Calculations on neutral V<sub>N</sub> in Y<sub>3</sub>GaN [No. 63] (supercell of 30 atoms) with r2SCAN yield an average DOS within approximately ±0.4 eV of the Fermi level of 0.703 states/eV per atom.

With PBEsol, we obtain for neutral V<sub>Hf</sub> (6-fold site) in Hf<sub>3</sub>Co<sub>3</sub>Ga [No. 63] (supercell of 42 atoms) an average DOS within approximately ±0.4 eV of the Fermi level of 0.829 states/eV per atom.

Calculations on a sheet of HfZrSe<sub>2</sub>Te<sub>2</sub> [No. 6] (4L) with r²SCAN+D3(BJ) yield a mean nearest-neighbor separation of 2.740 Å, a thickness d from the bottommost to the topmost atom of 23.04 Å and an average spacing between neighboring layers of 6.511 Å.

Calculations on the (11-20) face of CaLaPd<sub>4</sub>Ga<sub>2</sub> [No. 187] (film thickness 6.5 Å) with r2SCAN yield an E<sub>surf</sub> of 1.10 J/m^2.

Calculations on Ga4AlBAs4Sb2 [Cm] with BEEF-vdW yield a ΔE<sub>mix</sub> vs. Imm2 Ga<sub>2</sub>BAs<sub>2</sub>Sb and Imm2 Ga<sub>2</sub>AlAs<sub>2</sub>Sb of 16.16 meV atom⁻¹.

Calculations on the (110) face of Sc<sub>2</sub>PdAg [No. 123] (film thickness 11.7 Å) with vdW-DF3-opt2 yield a WF of 3.77 eV.

Calculations on the (010) face of MgY<sub>3</sub>Ir<sub>3</sub>Zn<sub>2</sub> [No. 38] (film thickness 6.1 Å) with r2SCAN yield a mean nearest-neighbor separation of 2.689 Å, a distance between the top and bottom atomic planes of the slab of 4.844 Å and a minimum interatomic distance of 2.606 Å.

With MACE-MPA-0 (machine-learned potential), we obtain for the (10-11) face of La<sub>6</sub>NbO<sub>12</sub> [No. 148] (film thickness 13.2 Å) an E<sub>surf</sub> of 0.96 J/m^2.